Calculated properties

CdCoO2 (P4/nmm)
functional: PBEsol+SOC
remark: not the ground state
net spin moment: 0.76 μ_B/atom

In₂Al₅As₆Sb (R3m), -0.75% uniaxial strain along [1-100]
functional: HSE06
theoretical minimum direct band gap: 0.331 eV

Ge3SeTe2 (P-3m1)
functional: PBEsol
average volume per atom: 24.2 Å3/atom

FeCo₄Pt₆Cu (Pmm2)
functional: EAM (force field)
lowest zone-centre optic mode frequency (negative when imaginary): 65.36 1/cm

CuGa2SbS2 (I-4m2)
functional: PET-MAD-S 1.6 (machine-learned potential)
Hill shear modulus: 32.31 GPa
Hill Young's modulus EH: 83.15 GPa
elastic stiffness c11: 116.8 GPa
elastic stiffness c12: 29.46 GPa
elastic stiffness c13: 51.67 GPa
elastic stiffness c33: 86.34 GPa

ZnY₂Pd₃ (P4/mmm)
functional: r2SCAN
ΔHf: -0.77 eV/atom

HfCr₂AlC₂ (P6₃/mmc)
functional: PET-OMat-S (machine-learned potential)
average volume per atom: 11.9 Å3/atom

BaHOI (P6₃mc)
functional: SevenNet-0 (machine-learned potential)
remark: without LO-TO splitting
ω_max(Γ): 3653 1/cm

In₃ScO₆ (R3̄)
functional: LDA
remark: doubtful: it includes the strain energy of another functional's geometry
ΔHf: -2.37 eV/atom

Mg₂FePN₄ (Fmm2)
functional: PBEsol
average DOS within approximately ±0.4 eV of the Fermi level: 0.295 states/eV per atom
maximum spin magnetic moment on a single atom: 3.336 Bohr magnetons

Ba3Mg6Pt3Ag2Au (Fmm2), +3% biaxial strain in the (010) plane
functional: r2SCAN
unit-cell parameter a: 6.471 Å
b: 18.39 Å
cell length c: 12.66 Å
density: 6.856 g cm⁻³
mean distance to the closest neighbouring atom: 2.875 Å
smallest first-neighbour distance of gold: 2.843 Å

Fe₂Ni₉Si (P4/mmm)
functional: r2SCAN
polycrystalline transverse sound velocity: 3.579 km s⁻¹
elastic-constant Debye temperature TD: 539.0 K

Cs₂HgF₆ (Fm3̄m)
functional: LDA (VWN)
average DOS within approximately ±0.2 eV of the Fermi level: 1.100 states/eV per atom

Lu₂Si₂Se₇ (C2/m)
functional: vdW-DF-C09
hole effective mass (harmonic mean over directions): 0.508 m0

HfMnRhNi (F4̄3m)
functional: OFR2
net spin moment: 1.12 μ_B/atom

alpha-beryllium bromide
functional: LDA+SOC
remark: doubtful
hole effective mass (harmonic mean over directions): 0.990 m0